DFT results

Ti(CH3)Cl3 on the Si/Ti-terminated (0001) surface of Ti5Si3
functional: rev-vdW-DF2
remark: the program warned about an electronic state; some starts fell apart, so it may be short-lived
d_min(Ti_ads-Ti_surf): 2.96 Å
shortest adsorbate-to-substrate Ti–Si bond distance: 2.98 Å
shortest adsorbate-to-substrate Cl–Ti bond distance: 2.37 Å
intramolecular Ti–C bond length of the adsorbed species: 2.17 Å
intramolecular C–H bond length of the adsorbed species: 1.10 Å
intramolecular Ti–Cl bond length of the adsorbed species: 2.46 Å

Ti(N(CH3)2)2Cl2 adsorbed on Si-terminated C54-TiSi2(111) precovered with 17.6 Ti per nm², 1.36 nm² cell
functional: rev-vdW-DF2
remark: the program warned about an electronic state; an adsorbed state may be short-lived; it may split as it lands
d_min(Ti_ads-Ti_surf): 2.71 Å
shortest adsorbate-to-substrate N–Ti bond distance: 2.10 Å
shortest adsorbate-to-substrate C–Ti bond distance: 2.50 Å
shortest adsorbate-to-substrate H–Ti bond distance: 2.06 Å
shortest adsorbate-to-substrate Cl–Ti bond distance: 2.48 Å
r_max(Ti–N), adsorbate-internal bonds: 2.20 Å